Calculated properties

Task: estimate the DFT-r2SCAN result for LuNi2Be3 in P6/mmm.
Answer: bare intraband plasma frequency ħω_p 5.80 eV, minimum unscreened plasma energy over polarizations 5.07 eV, lowest plasmon energy 17.99 eV, negative of the ratio of the real to the imaginary part of the permittivity at 633 nm 0.45, opaque-surface solar absorptance α_sol 33 % and luminous transmittance of a 10 nm thick film 34 %

Q: What does DFT-r2SCAN give for Mg2AgAu in P4/mmm?
A: The bare intraband plasma frequency ħω_p is 8.28 eV, the minimum unscreened plasma energy over polarizations is 8.09 eV, the lowest plasmon energy is 7.95 eV, the negative of the ratio of the real to the imaginary part of the permittivity at 633 nm is 1.1, the opaque-surface solar absorptance α_sol is 16 % and the luminous transmittance of a 10 nm thick film is 22 %.

Task: estimate the DFT-r2SCAN result for La8CuAl2 in C2/m.
Answer: bare intraband plasma frequency ħω_p 2.18 eV, minimum unscreened plasma energy over polarizations 2.01 eV, lowest plasmon energy 11.45 eV, negative of the ratio of the real to the imaginary part of the permittivity at 633 nm 0.36, opaque-surface solar absorptance α_sol 34 % and luminous transmittance of a 10 nm thick film 19 %

Task: estimate the DFT-r2SCAN result for Co2CrAl in Fm-3m.
Answer: bare intraband plasma frequency ħω_p 2.84 eV, lowest plasmon energy 17.19 eV, opaque-surface solar absorptance α_sol 46 %, luminous transmittance of a 10 nm thick film 15 % and mean imaginary dielectric constant ε₂ due to interband transitions at wavelengths of 800 to 2500 nm 29

Task: estimate the DFT-r2SCAN result for Ca2AgZn5 in Cmcm.
Answer: bare intraband plasma frequency ħω_p 4.55 eV, minimum unscreened plasma energy over polarizations 3.74 eV, lowest plasmon energy 10.64 eV, negative of the ratio of the real to the imaginary part of the permittivity at 633 nm 1.2, opaque-surface solar absorptance α_sol 24 % and luminous transmittance of a 10 nm thick film 30 %

Q: What does DFT-r2SCAN give for CaPtZn in Pnma?
A: The bare intraband plasma frequency ħω_p is 4.75 eV, the minimum unscreened plasma energy over polarizations is 4.29 eV, the lowest plasmon energy is 6.98 eV, the negative of the ratio of the real to the imaginary part of the permittivity at 633 nm is 0.01, the opaque-surface solar absorptance α_sol is 41 % and the luminous transmittance of a 10 nm thick film is 24 %.

Q: What does DFT-r2SCAN give for Ca8RhAg2 in C2/m?
A: The bare intraband plasma frequency ħω_p is 3.14 eV, the minimum unscreened plasma energy over polarizations is 2.81 eV, the lowest plasmon energy is 9.47 eV, the negative of the ratio of the real to the imaginary part of the permittivity at 633 nm is 0.80, the opaque-surface solar absorptance α_sol is 35 % and the luminous transmittance of a 10 nm thick film is 47 %.

Task: estimate the DFT-r2SCAN result for Pt3Sn in P63/mmc.
Answer: bare intraband plasma frequency ħω_p 4.70 eV, minimum unscreened plasma energy over polarizations 3.27 eV, lowest plasmon energy 21.57 eV, opaque-surface solar absorptance α_sol 41 %, luminous transmittance of a 10 nm thick film 19 % and spectral extent of optical hyperbolicity 0.00 eV